Simulation summary

- tetragonal silver gallium telluride (AgGaTe₂) (space group I4̄2d, #122), -1.5% biaxial strain in the (110) plane: PBEsol (remark: without LO-TO splitting) top optical phonon 206 cm-1
- RbBaAs (space group P4/nmm), on the lattice of RbBaSb: SCAN calculated band gap 0.74 eV
- orthorhombic Mg₂Cu₃Zn₃ (space group Amm2, #38): HSE06 (remark: doubtful: it includes the strain energy of another functional's geometry) energy of formation -0.06 eV/atom
- hexagonal Au₅Ag (space group P6̄2m, #189), +1.5% shear strain between [0001] and [11-20]: PBEsol (remark: without LO-TO splitting) top optical phonon 155 cm-1
- K2AgCuTe2 (space group P-6m2): PBEsol calculated band gap 0.39 eV
- hexagonal TaGeSe₂ (space group P6̄m2, #187): HISS calculated band gap 0.00 eV
- cubic La₆Al₂NO (space group Fm3̄m, #225): PBEsol lattice constant a 9.991 Å, density 6.110 g/cm³, mean distance to the nearest neighbour 2.694 Å
- YZnSn2 (space group P4/nmm), +1% biaxial strain in the (001) plane: LDA (remark: without LO-TO splitting) top optical phonon 193 cm-1
- CaPbCl2I2 (space group P-1): r²SCAN+rVV10 calculated smallest direct gap 3.681 eV
- monoclinic ordered TlBr₀.₆I₀.₄ (space group C2/m, #12): LDA calculated band gap 1.49 eV
- monoclinic K₂ThSnS₄ (space group P2/m, #10): HSE06 lowest optical phonon at the zone centre (negative if imaginary) 23.76 cm⁻¹
- SnMgSe2 (space group P63mc), +1.6% uniaxial strain along [1-100], other dimensions held: rVV10 (remark: without LO-TO splitting) top optical phonon 286 cm-1
- MgZn2N2 (space group P-3m1), +2% biaxial strain in the (0001) plane: r²SCAN volume 11.1 Å³/atom
- trigonal RbPbIrH₆ (space group P3m1, #156): r²SCAN (remark: without LO-TO splitting) top optical phonon 2064 cm-1
- TiTaRe2 (space group Pmmm): MS-PBEl density of states within about 0.2 eV of the Fermi level 0.499 states/eV per atom, mean Fermi velocity 6.003 10⁵ m/s
- tetragonal Zr₈LiPdAg₂ (space group I4/mmm, #139): PBEsol volume 20.1 Å³/atom
- Ag2Ga2S3Te (space group C2), +3% biaxial strain in the (001) plane: LDA energy relative to the unstrained cell 9.831 meV/atom, mean in-plane stress, positive in tension 2.347 GPa
- Ba2Pd3P (space group Pmm2): r²SCAN phonon-limited resistivity at 300 K 79.7 μΩ cm
- MgAs2 (space group I4122): PBEsol (remark: without LO-TO splitting) top optical phonon 295 cm-1
- monoclinic Na₂Al₂OSe₃ (space group C2, #5): PBEsol energy of formation -1.38 eV/atom
- rhombohedral GaB (space group R3m, #160): LDA calculated band gap 0.00 eV
- Ag2GeSiS4 (space group Fmm2): PBEsol lowest optical phonon at the zone centre (negative if imaginary) 36.84 cm⁻¹
- hexagonal Al₃NP₂ (space group P6₃mc, #186): BLYP (remark: doubtful: the gap is so narrow that the bands may be inverted) mean electron mass 0.17 m_e
- orthorhombic Be₂HgZnTe₄ (space group Pmm2, #25): HSE06 (remark: without LO-TO splitting) top optical phonon 458 cm-1